Calculated properties

Formula & Symmetry & System & Theory & Remark & Result \\
\hline
single interstitial Ga atom in a-Y₂O₃ & - & q = +3 e, averaged over the simulation cells & DFT-r2SCAN & a learned potential made the glass & Bader atomic charge of Ga at the TS of the hop 1.79 e; net spin moment at the transition state of migration 0.0 μB; minimum Ga–neighbour separation at the saddle point of the migration path 1.80 Å; host strain energy at the saddle point of the hop 7.31 eV \\
monoclinic HfO₂ & - & copper in an interstitial position paired with hafnium-site lanthanum, lowest-energy structure taken separately for each charge & DFT-HSE06 & not checked against measurements & charge-state +2 relaxation volume, Fermi level pinned to the valence band edge 22.5 Å³; charge-state +2 relaxation volume, Fermi level pinned to the conduction band edge 22.6 Å³; ∂E^f/∂ε_biax, (001) plane, tensile ε > 0, q = +2, E_F = VBM -381 meV/%; first derivative of the defect formation energy with respect to tensile strain, [100] uniaxial stress, q = +2, Fermi level pinned at the top of the valence band -154 meV/% \\
the reaction Ru(CO)5* → Ru(CO)4* + CO* on Al-terminated RuAl(100) precovered with 5.0 C2H5 per nm² & - & 1.61 nm² cell & harmonic transition-state theory on r2SCAN+rVV10//rev-vdW-DF2 & the same calculation in rev-vdW-DF2 missed its lab check on clean surfaces' barriers; may be too fast, as any rise to the separated fragments isn't counted & log10 of the forward rate constant in s⁻¹ at 200 °C 0.4; log10 of the forward rate constant in s⁻¹ at 300 °C 2.6; log10 of the forward rate constant in s⁻¹ at 400 °C 4.2; log10 of the reactive sticking coefficient at 300 °C, neglecting site blocking by the layer -9.7 \\
C & Fd-3m & S on C's site next to a vacancy of C, charge -1, spin 1/2, about D3d symmetry, nucleus: S with 6 C at 1.97 Å, part of the defect and with the most spin & DD-PBE0 on HSE06 geometries & - & ³³S nuclear quadrupole coupling constant -13.4 MHz; site spin magnetisation (Voronoi-cell integration) 0.166 electrons \\
non-crystalline Ga-Zn oxide of metal composition Ga:Zn = 2:1 & - & O atom (bonded to 2 Ga and 2 Zn; to 2 Ga and 1 Zn without the defect; 3.61 Å from the defect) at interstitial H (charge -1; as H on metal; nearest metals Zn at 1.7 Å, Ga at 1.7 Å, Ga at 3.2 Å, Ga at 3.3 Å and Ga at 3.4 Å) & DFT-r2SCAN & not checked against measurements; a learned potential made the glass; usually not the lowest form at this charge; includes a lasting rearrangement of the glass; without the cell's charged background, about 0.2 eV higher per unit of positive charge; with the core hole its sign may differ & O 1s BE shift (initial state only) vs. mean O BE of the defect-free film 0.66 eV; change in the atom's initial-state O 1s binding energy on introducing the defect 0.53 eV \\
monolayer TiOBr₂ in the NbOI₂ structure & - & relaxed from a polar start & r2SCAN+rVV10 & not checked against measurements & calculated energy band gap 1.6 eV \\
oxygen adatom on CO-precovered iridium (111) (7.8 × 10¹⁴ CO per cm²) & - & A = 1.03 nm² & rev-vdW-DF2 & this method missed its lab check on clean surfaces & reaction energy of formation from gaseous H₂O and gaseous H₂ 0.69 eV; change in adsorbate binding energy from the clean surface (positive = weakened, negative = strengthened) 0.25 eV \\
wurtzite ZnO & P6₃mc & lithium in an interstitial position paired with zinc-site silver, charge +1, Cs symmetry, local vibrational mode: the 2nd highest of 5 & DFT-r2SCAN & may lie within the host's longitudinal optical band & KE(O)/KE(mode) for O at 1.84 Å from defect Li (higher ratio of 2 such atoms) 0.29; proportion of the vibrational mode's kinetic energy carried by an O neighbour 1.84 Å away from the Li of the defect (lesser share of 2 such neighbours) 0.28; fractional contribution of the defect's lithium atom to the kinetic energy of the mode 0.16 \\
cassiterite (SnO₂) & - & nickel in an interstitial position, q = +2, S = 2/2, without phonon–carrier scattering, n_def = 1×10²⁰ cm⁻³ & PBEsol (partly with r2SCAN force constants) + T-matrix and Boltzmann transport & the same calculation in r2SCAN missed its lab check on dopants that give free carriers; the defect's scattering is probably a little low; leaves out scattering by the defect's spin or reorientation & avg. phonon-defect scattering rate (ΔIFC only, f = 1.5 THz) 2.0 ns⁻¹; avg. phonon-defect scattering rate (ΔIFC only, f = 2 THz) 8.7 ns⁻¹; avg. phonon-defect scattering rate (ΔIFC only, f = 3 THz) 52 ns⁻¹; avg. phonon-defect scattering rate (ΔIFC only, f = 4 THz) 62 ns⁻¹; avg. phonon-defect scattering rate (ΔIFC only, f = 6 THz) 93 ns⁻¹; avg. phonon-defect scattering rate (ΔIFC only, f = 8 THz) 150 ns⁻¹ \\
the aqueous cleavage of the Ge-O bond of Ge(GeH3)(OH)2-OGeH3 (a cluster model of germanium's native oxide) by water & - & 3 further explicit waters, in pure water, an alternative to the lowest path found, associative path & PBE0-D3(BJ)/SMD//B3LYP-D4 & this method missed its lab check & activation free energy at 25 °C (largest rise from the reactants or any earlier minimum) 86.5 kJ/mol \\
rock-salt MgO & - & vacancy on the magnesium sublattice paired with magnesium-site titanium, charge -2, spin 1, about C2v symmetry, nucleus: Ti with 6 O at 2.09 to 2.21 Å, part of the defect and with the most spin & r2SCAN on HSE06 geometries & transition-metal guests' couplings missed their lab check; much of the isotropic part may be the PAW potential's error; the orbital term is left out, and may be large; in a test radical the isotropic part was over 25% off the all-electron value & ⁴⁷Ti Fermi contact term a_iso 23.9 MHz \\
sapphire (Al₂O₃) & - & aluminum-site magnesium paired with oxygen-site carbon, charge +1, atom: C with 2 O at 1.55 to 1.59 Å, 2 Al at 2.02 to 2.06 Å and 1 Mg at 2.13 Å, part of the defect & r2SCAN ΔSCF & such values missed their lab check; less sure, as charge may have moved towards the hole & C 1s XPS chemical shift vs. C on the Al site (q = +1) -5.77 eV; core-hole screening contribution to the C 1s binding-energy shift with respect to substitutional C_Al with charge +1 -0.35 eV \\
A-La₂O₃ & - & vacancy on the lanthanum sublattice paired with lanthanum-site beryllium, ground-state configuration along the migration path & DFT-PBEsol & the pair may not be bound; a rival form or path lies close; not checked against measurements & minimum eigenvalue of the elastic dipole tensor P(q = -4), electron chemical potential at the VBM (positive for a defect that expands the host) -7.1 eV; intermediate principal double-force moment of the defect (elastic dipole, positive = expansive), charge -4, Fermi level at the top of the valence band 3.6 eV; maximum eigenvalue of the elastic dipole tensor P_ij for q = -4 and E_F = E_VBM (positive = expansive) 3.9 eV \\
a 6-atom Zn cluster on Si(100)-(2×1), with one H on each dimer atom & - & lowest form found, unreacted with the surface & DFT-PBEsol & the same calculation in r2SCAN+rVV10 missed its lab check; a larger cell may hold a lower, longer shape; rests on an intact structure that is metastable against reacting with the surface & average adatom–adatom binding energy per atom of the cluster, isolated-adatom reference (positive = attractive) 0.24 eV; reaction energy for cluster(N) → cluster(N−1) + isolated adatom, all adsorbed 0.23 eV; formation energy per metal atom (reference: bulk metal) 0.98 eV; per-atom atomization energy of the supported cluster, to free atoms and the bare surface 0.61 eV; E_4 + E_2 − E_N (adsorbed clusters, N the total number of atoms) 0.32 eV; E_3 + E_3 − E_N (adsorbed clusters, N the total number of atoms) 0.26 eV \\
the gas-phase addition MoO2Cl2 + H2S → MoO(OH)(SH)Cl2 & - & - & ωB97X-D3(BJ) & - & Mo Hirshfeld charge (product) 0.83 e \\
aqueous cleavage of the Si-H bond of SiH₃-H by OH⁻ with N(CH₃)₄⁺ & - & 3 extra explicit H2O, [preassociated etchant] = 1 M, associative mechanism & B3LYP-D4/C-PCM & this method missed its lab check; rough, as its top isn't a saddle & Gibbs free energy at 25 °C of the upper point relative to the lower point (points taken from the ωB97M-V barrier) 67.2 kJ/mol \\
α-cristobalite SiO₂(101) slab terminated by 2.4 Me3SiO and 2.4 OH groups per nm² of surface & - & Ni atom (in C10H10Ni; bonded to 8 C) of reacted NiCp2 (turned into C11H13Ni (with CH3 from the slab, on Si)), areal coverage of 0.61 per square nanometer & r2SCAN ΔSCF on r2SCAN+rVV10 geometries & not checked against measurements; one of several forms of this termination; other products may be lower; less sure for a transition metal in a compound & Ni 2p3/2 XPS peak shift in binding energy, referenced to Ni with 4 bonded C neighbours in Ni(CO)₄ vapour -3.31 eV; initial-state contribution to the Ni 2p3/2 core-level shift relative to Ni bonded to 4 C in gas-phase Ni(CO)₄ -2.87 eV; Ni 2p3/2 final-state shift (screening part only) vs. Ni bonded to 4 C in Ni(CO)₄(g) -0.44 eV \\
SiH3 adsorbed on Si-terminated PtSi(011) (axes b < a < c) precovered with 3.8 CH2CHCH2 per nm² & - & A = 1.58 nm² & RPBE//rev-vdW-DF2 & the same calculation in rev-vdW-DF2 missed its lab check on clean surfaces & reaction energy of formation from gaseous SiH₄ and gaseous H₂ -0.14 eV; change in adsorbate binding energy from the clean surface (positive = weakened, negative = strengthened) 0.46 eV \\
H-passivated Si₀.₂₅Ge₀.₇₅(001)-2×1, except at the reaction site, pseudomorphic to Si with −3.0% in-plane strain & - & reaction Ge2H6(g) → GeH3* + GeH3* (dissociative adsorption) at the two atoms of one dimer (bare Si and bare Si), surface supercell of 2.36 nm² & r2SCAN+rVV10 & this method missed its lab check on barriers; a lower path may exist; one random arrangement of the alloy & activation energy from the adsorbed state 0.62 eV; TS energy vs. separated reactants 0.08 eV; energy barrier of the reverse step 2.71 eV; overall barrier height, largest energy difference between any state and a later, higher one 0.62 eV \\
gas-phase protolysis Ru(C2H5)Cp(CO)2 + CH3OH → Ru(CH3O)Cp(CO)2 + C2H6 & - & - & ωB97X-D3(BJ) & - & ΔS_TS (298 K, 1 bar, singlet, step 2 of 2, vs. separated reactants) -141.3 J/(mol K); zero-point energy contribution to the transition-state enthalpy relative to the separated reactants (singlet pathway, step 2 of 2) 1.8 kJ/mol \\
*CH₃CHCH₃ → *CH₃CCH₃ + *H on Ni₂Al₃(101̄1) (Al-terminated) & - & - & r2SCAN+rVV10//rev-vdW-DF2 & not checked against measurements & reaction energy for separately adsorbed reactants and products 0.20 eV \\
a-InGaZnO (In:Ga:Zn = 2:1:3) & - & O atom (bonded to 1 In and 2 Zn; 3.14 Å from the defect) at an O vacancy (charge +2; the missing O was bonded to 1 Ga and 3 Zn; nearest metals Zn at 2.2 Å, Ga at 2.2 Å, Zn at 2.2 Å, Zn at 2.6 Å and Ga at 3.2 Å) & DFT-r2SCAN & not checked against measurements; a learned potential made the glass; includes a lasting rearrangement of the glass; without the cell's charged background, about 0.2 eV higher per unit of positive charge; with the core hole its sign may differ & O 1s BE shift (initial state only) vs. mean O BE of the defect-free film -0.19 eV; change in the atom's initial-state O 1s binding energy on introducing the defect 0.14 eV \\
beta-Ga2O3 & C2/m & Fe on Ga's site next to interstitial Li, charge +1, spin 5/2, on the Ga site with 6 O at a mean 2.00 Å, about C1 symmetry, nucleus: O with 1 Li at 1.83 Å, 2 Ga at 1.87 to 2.04 Å and 1 Fe at 2.00 Å, 2.0 Å from the atom with the most spin & DFT-HSE06 & - & oxygen-17 hyperfine interaction tensor eigenvalue closest to zero -9.47 MHz; intermediate-magnitude principal value of the ¹⁷O hyperfine tensor -11.2 MHz; largest-magnitude principal value of the ¹⁷O hyperfine tensor -17.5 MHz; core-polarization contribution to the ¹⁷O isotropic hyperfine coupling constant 2.87 MHz \\
non-crystalline Ga-Zn oxide of metal composition Ga:Zn = 1:1 & - & Zn atom (bonded to 4 O; 2.11 Å from the defect) at an O vacancy with one H 4.0 Å away (charge -1; as H on metal; the missing O was bonded to 2 Ga and 2 Zn; the metals nearest to the vacant site are Ga at 1.3 Å, Zn at 1.8 Å, Zn at 2.1 Å, Zn at 3.2 Å and Zn at 3.4 Å) & LAK on r2SCAN geometries & such values missed their lab check; a learned potential made the glass; metals trap two of the electrons & C_Q(⁶⁷Zn) -16.8 MHz \\